Simulation summary

| compound | symmetry | case | theory | remark | result |
|---|---|---|---|---|---|
| B-Ta2O5 | C2/c | interstitial F | DFT (r2SCAN) | the guest may have taken a host atom's site | F–Ta nearest-neighbour bond length for charge +3 1.97 Å; F–Ta nearest-neighbour bond length for charge +2 1.97 Å; F–Ta nearest-neighbour bond length for charge +1 1.98 Å |
| Ta3N5 | Cmcm | F on N's site, on the 8f site with 3 Ta neighbours at a mean 2.01 Å | DD-RSH-CAM | - | F–Ta nearest-neighbour bond length for charge +2 2.15 Å; off-center displacement of F (charge state +2) 0.06 Å |